Calculated properties

ωB97M-V//ωB97X-D3(BJ) run on gaseous In(OiPr), name: isopropoxoindium finished: E(cation, optimized) − E(cation, neutral geometry) = -0.30 eV
HSE06 on r2SCAN+rVV10 geometries run on a free-standing (001) film of 4 cation layers cut from polar orthorhombic (Pca21) Hf0.5Zr0.5O2, polar axis c, Hf and Zr in alternate planes, with 1 × (OH⁻ added on the positive face and H⁺ added on the negative face) per 26 Å² cell (remark: not checked against measurements; rough, as the bare film leaves this phase) finished: H₂O adsorption energy per pair of charges placed on the faces, relative to the clean slab (negative if exothermic) = -0.547 eV